Computed values

Q: What does PET-MAD-S 1.6 (machine-learned potential) give for Ga4Al3As7 [R3] (remark: without LO-TO splitting)?
A: The highest phonon wavenumber at q = 0 (without LO–TO splitting) is 353 cm-1.

Q: What does WC give for YPb3 [Pm-3m] (remark: without LO-TO splitting)?
A: The highest phonon wavenumber at q = 0 (without LO–TO splitting) is 123 cm-1.

Q: What does PET-OMat-S (machine-learned potential) give for BiSc4Se3 [Pmmm] (remark: without LO-TO splitting)?
A: The highest phonon wavenumber at q = 0 (without LO–TO splitting) is 263 cm-1.

Q: What does PET-OMat-S (machine-learned potential) give for BiCuCa [P4/nmm] (remark: without LO-TO splitting)?
A: The highest phonon wavenumber at q = 0 (without LO–TO splitting) is 172 cm-1.

Task: estimate the MACE-MPA-0 (machine-learned potential) result for Al2La4O [I4/mmm] (remark: without LO-TO splitting).
Answer: highest phonon wavenumber at q = 0 (without LO–TO splitting) 290 cm-1

Task: estimate the SevenNet-0 (machine-learned potential) result for LiBaSeF [P4/nmm] (remark: without LO-TO splitting).
Answer: highest phonon wavenumber at q = 0 (without LO–TO splitting) 352 cm-1

Task: estimate the PET-OMat-S (machine-learned potential) result for Co5Hf4Y [P4/mmm] (remark: without LO-TO splitting).
Answer: highest phonon wavenumber at q = 0 (without LO–TO splitting) 190 cm-1

Q: What does PET-OMAD-S (machine-learned potential) give for CuLaP [P63/mmc] (remark: without LO-TO splitting)?
A: The highest phonon wavenumber at q = 0 (without LO–TO splitting) is 319 cm-1.